polar orthorhombic (Pca21) HfO2 with Gd on 3.12% of the cation sites and Ta on 3.12% of the cation sites (stress-free, one quasi-random Hf30GdTaO64 cell, uniform polarization reversal with oxygen crossing the cation planes, through Pbcm) was studied in HSE06 on r²SCAN+rVV10 geometries (remark: 4f levels left out), where its calculated band gap (at the transition state) equals 5.4 eV.

tetragonal (P42/nmc) HfO2 with Ti on 6.25% of the cation sites (clamped to the polar phase's (111) plane at -3% biaxial strain, in its own lowest orientation, one quasi-random Hf30Ti2O64 cell) was studied in r²SCAN+rVV10 (remark: not checked against measurements; the tetragonal cell is distorted, and is tetragonal only on average), where its calculated band gap (counting any defect levels) equals 3.8 eV.